* zinc-blende SiGe, nearest-neighbor Sb_Si–V_Si pair, ordered-alloy cell, N↑ − N↓ equivalent to 1 μB with defect charge 0 and 2 μB with defect charge -1: DD-r²SCAN (remark: the same atoms are lower as another defect; the spin is unsure; such values missed their lab check) vertical emission energy for recombination of a conduction band electron with the defect in charge state 0 0.55 eV, vertical photoionization energy for electron emission from charge state -1 0.74 eV, vertical emission energy for radiative hole capture at charge state -1 0.36 eV, vertical optical transition energy for hole ionization at q = 0 0.55 eV
* baddeleyite (zirconium dioxide), point defect Cu_Zr, total spin moment of 1 μB in the -2 charge state and 0 μB in the -3 charge state: DD-r²SCAN (remark: the host also self-traps holes; such values missed their lab check) vertical emission energy for radiative hole capture at charge state -3 3.59 eV, vertical optical transition energy for hole ionization at q = -2 5.80 eV
* β-gallium(III) oxide in C2/m, #12, point defect Cd_Ga, Ga site surrounded by 6 O atoms averaging 2.00 Å away, m_tot(q = 0) = 1 μB, m_tot(q = -1) = 0 μB: HISS (remark: the host also self-traps holes; such values missed their lab check) vertical emission energy for radiative hole capture at charge state -1 0.44 eV, vertical optical transition energy for hole ionization at q = 0 2.78 eV
* monoclinic hafnia, nearest-neighbor C_O–La_Hf pair, O sublattice position coordinated by 3 Hf atoms, mean separation 2.08 Å, total spin magnetization 1 μB (charge state +2), 2 μB (charge state +1), metastable state of the +2 defect: HISS (remark: it has rearranged away from the named sites; one charge is never the lowest (negative U); such values missed their lab check) vertical emission energy for recombination of a conduction band electron with the defect in charge state +2 2.17 eV, vertical photoionization energy for electron emission from charge state +1 5.23 eV
* hexagonal lanthana in P-3m1, #164, point defect C_La, total magnetic moment 1 μB for q = -2 and 2 μB for q = -3, metastable configuration at q = -2: hybrid DFT (HSE06) (remark: one charge is never the lowest (negative U); the same atoms are lower as another defect; the host also self-traps holes; such energies were too low in their lab check) vertical emission energy for radiative hole capture at charge state -3 2.19 eV, vertical optical transition energy for hole ionization at q = -2 4.70 eV
* 3C-SiC in F-43m, vacancy of C, net spin 0 μB at charge +2 and 1 μB at charge +1: DD-r²SCAN (remark: such values missed their lab check) vertical emission energy for recombination of a conduction band electron with the defect in charge state +2 0.22 eV, vertical photoionization energy for electron emission from charge state +1 1.38 eV, vertical emission energy for radiative hole capture at charge state +1 1.22 eV, vertical optical transition energy for hole ionization at q = +2 2.39 eV
* HZO in Pc, #7, point defect Au_Hf, total magnetic moment 1 μB for q = -4 and 0 μB for q = -5, metastable configuration at q = -4: HISS (remark: one charge is never the lowest (negative U); it has rearranged away from the named sites; an unsure charge correction; such values missed their lab check) vertical emission energy for recombination of a conduction band electron with the defect in charge state -4 0.91 eV, vertical photoionization energy for electron emission from charge state -5 3.23 eV
* α-gallium(III) nitride, nearest-neighbor Be_Ga–V_Ga pair, total magnetic moment 3 μB for q = -1 and 2 μB for q = -2, metastable configuration at q = -2: DD-r²SCAN (remark: the spin is unsure; such values missed their lab check) vertical emission energy for recombination of a conduction band electron with the defect in charge state -1 1.08 eV, vertical photoionization energy for electron emission from charge state -2 2.22 eV, vertical emission energy for radiative hole capture at charge state -2 1.47 eV, vertical optical transition energy for hole ionization at q = -1 2.61 eV